ordered WS1.25Se0.75 (P3m1), substitutional Ta impurity at the W site (Ta_W) (site 4 of 4), substituted fraction x = 1/12 / MACE-MPA-0 (machine-learned potential) (remark: doubtful: it includes the strain energy of another functional's geometry) / substitutional energy: -0.63 eV
MgZnSe2 (P3m1), As substituting for Se (next to 1 Mg and 3 Zn), 1 in 18 / DFT-PBE (remark: doubtful) / substitutional energy: 2.31 eV
zincblende zinc telluride, substitutional Sb impurity at the Te site (Sb_Te), substituted fraction x = 1/16 / DFT-PBE (remark: doubtful: it includes the strain energy of another functional's geometry) / substitutional energy: 1.49 eV
CdZnSeS (I212121), substitutional As impurity at the S site (As_S), substituted fraction x = 1/8 / DFT-PBE / substitutional energy: 1.97 eV
ordered Mg0.75Zn0.25S (Pm-3m), substitutional Ag impurity at the Zn site (Ag_Zn), substituted fraction x = 1/4 / PBEsol+D3(BJ) / substitutional energy: 1.34 eV
Cu3PTe4 (I-42m), Cd substituting for Cu (site 1 of 2), 1 in 12 / DFT (r2SCAN) / substitutional energy: -0.23 eV
ZrTiS2Se2 (Pm), substitutional Cl impurity at the S site (Cl_S) (next to 1 Ti and 2 Zr), substituted fraction x = 1/8 / PBE+D3(BJ) / substitutional energy: -0.46 eV
ordered WS1.5Se0.5 (P3m1), substitutional N impurity at the S site (N_S) (site 3 of 3), substituted fraction x = 1/12 / PBE+D3(BJ) / substitutional energy: 1.73 eV
Mn5Si3-type pentavanadium trisilicide, substitutional Mo impurity at the vanadium site (Mo_V) (8-fold site), substituted fraction x = 1/20 / PET-OMat-S (machine-learned potential) / substitutional energy: 0.67 eV
ZrTaB4 (P6/mmm), substitutional W impurity at the Zr site (W_Zr), substituted fraction x = 1/4 / MACE-MPA-0 (machine-learned potential) / substitutional energy: 3.01 eV
ThCoSn (P-62m), substitutional In impurity at the Sn site (In_Sn), substituted fraction x = 1/9 / DFT (LDA) (remark: doubtful: it includes the strain energy of another functional's geometry) / substitutional energy: 0.40 eV
CdSc2O4 (R3m), substitutional Zn impurity at the Cd site (Zn_Cd) (4-fold site), substituted fraction x = 1/4 / DFT-PBEsol / substitutional energy: -0.71 eV
ordered Ta0.5Nb0.5C (P-6m2), substitutional Pb impurity at the Ta site (Pb_Ta) (site 1 of 2), substituted fraction x = 1/9 / DFT (r2SCAN) / substitutional energy: 6.39 eV
TaSiC2 (P63mc), substitutional Fe impurity at the Si site (Fe_Si), substituted fraction x = 1/8 / DFT (LDA) (remark: doubtful: it includes the strain energy of another functional's geometry) / substitutional energy: 1.62 eV
InAlS3 (R32), substitutional Ge impurity at the In site (Ge_In), substituted fraction x = 1/6 / PET-OMat-S (machine-learned potential) / substitutional energy: 1.15 eV
Zr3Sn3N8 (R-3m), substitutional O impurity at the N site (O_N) (next to 3 Sn and 1 Zr), substituted fraction x = 1/16 / WC (remark: doubtful: it includes the strain energy of another functional's geometry) / substitutional energy: -1.75 eV
ordered Ba0.5Sr0.5 (Pm-3m), substitutional Eu impurity at the Ba site (Eu_Ba), substituted fraction x = 1/16 / DFT (r2SCAN) (remark: doubtful: it includes the strain energy of another functional's geometry) / substitutional energy: 0.04 eV
ordered Sn0.125Si0.375Ge0.5 (P3m1), substitutional As impurity at the Ge site (As_Ge) (site 2 of 4), substituted fraction x = 1/16 / DFT (LDA) / substitutional energy: 0.05 eV
BaSrHfZrO6 (P4/mmm), La substituting for Zr, 1 in 4 / MACE-MPA-0+D3(BJ) (machine-learned potential) / substitutional energy: 3.62 eV
WTaS3Se (P3m1), substitutional P impurity at the Se site (P_Se), substituted fraction x = 1/4 / DFT (LDA) (remark: doubtful: it includes the strain energy of another functional's geometry) / substitutional energy: 1.23 eV
CdHgSeTe (R3m), substitutional Sb impurity at the Se site (Sb_Se), substituted fraction x = 1/7 / DFT-PBE (remark: doubtful: it includes the strain energy of another functional's geometry) / substitutional energy: 1.24 eV
Co3PdGeSi3 (R3), substitutional Pb impurity at the Ge site (Pb_Ge), substituted fraction x = 1/4 / AM05 (remark: doubtful: it includes the strain energy of another functional's geometry) / substitutional energy: 2.48 eV
ZrSnSSe3 (P3m1), substitutional P impurity at the S site (P_S), substituted fraction x = 1/4 / LAK (remark: doubtful: it includes the strain energy of another functional's geometry) / substitutional energy: 3.01 eV
AgInI4 (P-3m1), substitutional Te impurity at the I site (Te_I) (site 3 of 4), substituted fraction x = 1/24 / MACE-MPA-0 (machine-learned potential) (remark: doubtful: it includes the strain energy of another functional's geometry) / substitutional energy: 0.06 eV
TaNb2AsP2 (Cm), Si substituting for P (site 3 of 4), 1 in 12 / DFT-PBEsol (remark: doubtful: it includes the strain energy of another functional's geometry) / substitutional energy: 1.43 eV
MgZnSn2O6 (R3), substitutional Al impurity at the Sn site (Al_Sn) (site 2 of 2), substituted fraction x = 1/8 / DFT-PBEsol (remark: doubtful: it includes the strain energy of another functional's geometry) / substitutional energy: -1.48 eV
H2FeSO5 (C2/c), substitutional F impurity at the O site (F_O) (4-fold site), substituted fraction x = 1/20 / DFT (LDA) / substitutional energy: 1.20 eV
Sn2Si3C4Ge (P3m1), P substituting for C (next to 3 Si and 1 Sn), 1 in 16 / PBE+D3 (remark: doubtful: it includes the strain energy of another functional's geometry) / substitutional energy: -0.84 eV
SnMoSe4 (P-6m2), P substituting for Se (next to 3 Mo), 1 in 16 / PET-OMat-S (machine-learned potential) (remark: doubtful: it includes the strain energy of another functional's geometry) / substitutional energy: 1.15 eV
ZrNbC2 (P4/mmm), substitutional Pb impurity at the Zr site (Pb_Zr), substituted fraction x = 1/8 / PET-OMat-S (machine-learned potential) / substitutional energy: 8.08 eV
CsAgO (I4/mmm), Cl substituting for O, 1 in 12 / DFT-PBEsol (remark: doubtful) / substitutional energy: 1.39 eV
MgCNi3 (Pm-3m), B substituting for C, 1 in 8 / PET-OMAD-S (machine-learned potential) / substitutional energy: -0.44 eV